Calculated properties

| formula | space group | method | result |
|---|---|---|---|
| HoMg | Pm-3m | DFT-r2SCAN | shear modulus 23.6 GPa; modulus of elasticity 60.3 GPa; Poisson coefficient 0.28; mass density 5.84 g/cm³; incompressibility K 45.1 GPa; universal elastic anisotropy (A<sub>U</sub>) 3.7 |
| Co<sub>8</sub>Sc | I4/mmm | DFT-r2SCAN | reflectance at 450 nm 57 %; reflectance at 550 nm 58 %; reflectance at 633 nm 61 %; reflectance at 650 nm 62 % |